DFT results

We ran GGA-PBEsol on SiSn [Cm] (+2% biaxial strain in the (100) plane) and found that its volume is 28 Å³ per atom. We ran PET-OMat-S (machine-learned potential) on Ru3 Si2 Th1 [P6/mmm, #191] (+3% (11-20) biaxial strain) and found that its volume is 17 Å³ per atom.